First-principles data

crystal  space group  functional  result
AlSbO4  #30  DFT (r2SCAN)  shortest Al–O bond length 1.88 angstrom; shortest Sb–O bond length 1.95 angstrom
La3Ce2UN6  #12  DFT (r2SCAN)  shortest U–N bond length 2.30 angstrom; shortest Ce–N bond length 2.52 angstrom; shortest La–N bond length 2.63 angstrom
Fe14ZnGe  #65  DFT (r2SCAN)  nearest-neighbour spacing d(Fe–Fe) 2.46 angstrom; shortest Fe–Ge bond length 2.50 angstrom; shortest Fe–Zn bond length 2.50 angstrom
RbTl2NbBr8  #10  r²SCAN+rVV10  shortest Nb–Br bond length 2.50 angstrom; shortest Tl–Br bond length 3.03 angstrom; shortest Rb–Br bond length 3.49 angstrom
Y5Co2Al2  Pbam  DFT (r2SCAN)  nearest-neighbour spacing d(Co–Co) 2.30 angstrom; shortest Co–Al bond length 2.67 angstrom; shortest Y–Co bond length 2.79 angstrom
VNiAs2  Pnma  DFT (r2SCAN)  shortest Ni–As bond length 2.35 angstrom; shortest V–As bond length 2.50 angstrom
Er2CoGa8  P4/mmm  DFT (r2SCAN)  shortest Co–Ga bond length 2.45 angstrom; nearest-neighbour spacing d(Ga–Ga) 2.55 angstrom; shortest Er–Ga bond length 2.94 angstrom
La2NiCu2  C2/m  DFT (r2SCAN)  shortest Ni–Cu bond length 2.45 angstrom; shortest La–Ni bond length 2.91 angstrom
Cs3LiPu2S6  C2/m  r²SCAN+rVV10  shortest Pu–S bond length 2.70 angstrom; shortest Li–S bond length 2.81 angstrom; shortest Cs–S bond length 3.42 angstrom
Lu2ZnO4  #227  DFT (r2SCAN)  shortest Zn–O bond length 2.06 angstrom; shortest Lu–O bond length 2.22 angstrom
Na3Ce2AcS6  C2/m  r²SCAN+rVV10  shortest Ce–S bond length 2.87 angstrom; shortest Na–S bond length 2.90 angstrom; shortest Ac–S bond length 2.96 angstrom
LiYbBi  #186  r²SCAN+rVV10  shortest Li–Bi bond length 2.76 angstrom; shortest Li–Yb bond length 3.13 angstrom; shortest Yb–Bi bond length 3.20 angstrom
Fe2IrCu  #123  DFT (r2SCAN)  shortest Fe–Cu bond length 2.56 angstrom; shortest Fe–Ir bond length 2.56 angstrom
Cs2PbCu2Br6  #12  r²SCAN+rVV10  shortest Cu–Br bond length 2.35 angstrom; shortest Pb–Br bond length 2.98 angstrom; shortest Cs–Br bond length 3.65 angstrom
Rb2PbI2F2  #139  r²SCAN+rVV10  shortest Pb–F bond length 2.45 angstrom; shortest Pb–I bond length 3.20 angstrom; shortest Rb–F bond length 3.21 angstrom
ZrGeTe3  Pnma  r²SCAN+rVV10  shortest Ge–Te bond length 2.75 angstrom; shortest Zr–Te bond length 2.89 angstrom
Mg11Ni4In9  #65  DFT (r2SCAN)  shortest Ni–In bond length 2.58 angstrom; shortest Mg–Ni bond length 2.68 angstrom; shortest Mg–In bond length 2.93 angstrom
C28H36N2  #2  r²SCAN+rVV10  shortest C–H bond length 1.08 angstrom; shortest C–N bond length 1.16 angstrom; nearest-neighbour spacing d(C–C) 1.39 angstrom
Cs2Li2HfSe4  C222  r²SCAN+rVV10  shortest Hf–Se bond length 2.49 angstrom; shortest Li–Se bond length 2.62 angstrom; shortest Cs–Se bond length 3.73 angstrom
Ti4Ge2CN  #164  DFT (r2SCAN)  shortest Ti–N bond length 2.10 angstrom; shortest Ti–C bond length 2.11 angstrom; shortest Ti–Ge bond length 2.71 angstrom
Ag3Au12In  P-6m2  DFT (r2SCAN)  shortest Ag–Au bond length 2.90 angstrom; nearest-neighbour spacing d(Au–Au) 2.90 angstrom; shortest Au–In bond length 2.90 angstrom
Ba6RhAg2Au  #14  DFT (r2SCAN)  shortest Ba–Rh bond length 3.03 angstrom; shortest Ba–Au bond length 3.24 angstrom; shortest Ba–Ag bond length 3.44 angstrom
SrAg2PuF8  Pmmm  DFT (r2SCAN)  shortest Pu–F bond length 2.21 angstrom; shortest Ag–F bond length 2.39 angstrom; shortest Sr–F bond length 2.43 angstrom
CaPaBr6  #12  r²SCAN+rVV10  shortest Pa–Br bond length 2.79 angstrom; shortest Ca–Br bond length 2.88 angstrom